DFT results

PBEsol predicts that B1 KBr has a conduction-band effective mass of 0.37 m_e. As measured, KBr (Fm-3m) has an electron mass of 0.7 m_e (polaron mass, low temperature, cyclotron resonance).

WC predicts that TiCoBi (F-43m) has a conduction-band effective mass of 2.05 m_e.

PBEsol predicts that SnSiO$_{4}$ (I-4) (uniaxial strain ∥ [001]: -2.4%) has a conduction-band effective mass of 0.60 m_e.

rSCAN gives hexagonal Na3Sb (P63/mmc) (+2% biaxial strain in the (0001) plane, other dimensions held) a conduction-band effective mass of 0.10 m_e.

r²SCAN predicts that zinc-blende BAs (biaxially strained by +2.4% in the (111) plane, cell otherwise fixed) has a conduction-band effective mass of 0.30 m_e.

GLLB-SC gives rutile-type SiO$_{2}$ (-3.6% strain along [110], no Poisson relaxation) a conduction-band effective mass of 0.47 m_e. In the lab, SiO2 (amorphous) shows an electron mass of 0.5 m_e (film, tunnelling effective mass, thermally grown thin oxide, Fowler-Nordheim tunnelling).

PBEsol predicts that GaAl$_{3}$Sb$_{4}$ (P-4m2) (remark: doubtful) has a conduction-band effective mass of 0.14 m_e.

TASK predicts that ScGaN$_{2}$ (R-3m) (pressurized to 8 GPa) has a conduction-band effective mass of 0.49 m_e.

optB88-vdW gives Li$_{3}$AgCl$_{4}$ (Pm-3m) a conduction-band effective mass of 0.33 m_e.

vdW-DF-cx predicts that delafossite CuRhO$_{2}$ (R-3m) has a conduction-band effective mass of 0.50 m_e.

PBEsol gives BGaAl$_{2}$N$_{4}$ (I-4) a conduction-band effective mass of 0.47 m_e.

PBE+D3(BJ) gives rock-salt AgCl (Fm-3m) a conduction-band effective mass of 0.27 m_e. In experiments on it, the electron mass is 0.431 m_e (polaron mass, cyclotron resonance).

PBEsol predicts that InAl$_{2}$N$_{3}$ (I-4m2) has a conduction-band effective mass of 0.21 m_e.

PBEsol gives AlBP$_{2}$ (P-4m2) (pressurized to 5 GPa) a conduction-band effective mass of 0.43 m_e.

WC gives ScAlN$_{2}$ (P4/mmm) (uniaxial strain ∥ [110]: +2.4%) a conduction-band effective mass of 0.23 m_e.

revPBE predicts that gamma-CuBr has a conduction-band effective mass of 0.15 m_e. Measurements on it find an electron mass of 0.25 m_e (cubic (Td), single crystal).

PBE predicts that cubic Na$_{2}$S has a conduction-band effective mass of 0.29 m_e.

PBE+D4 predicts that Ga$_{2}$AlPSb$_{2}$ (I-4m2) has a conduction-band effective mass of 0.18 m_e.

PBEsol predicts that half-Heusler TiCoSb (F-43m) (+2.4% biaxial strain in the (001) plane) (remark: doubtful) has a conduction-band effective mass of 2.33 m_e.

r2SCAN+rVV10 predicts that InBPSb (R3m) has a conduction-band effective mass of 0.31 m_e.

PBE gives rock-salt NaBr a conduction-band effective mass of 0.32 m_e.

rSCAN gives Au2S (Pn-3m) (at 2 GPa) a conduction-band effective mass of 0.20 m_e.

LDA gives KInSe$_{2}$ (I4/mcm) a conduction-band effective mass of 0.21 m_e.

GFN1-xTB (tight binding) predicts that zinc-blende BP (F-43m) (+1.5% biaxial strain in the (110) plane, other dimensions held) has a conduction-band effective mass of 0.53 m_e. Experimentally, unstrained BP (zincblende, F-43m) has an electron mass of 0.67 m_e (300 K).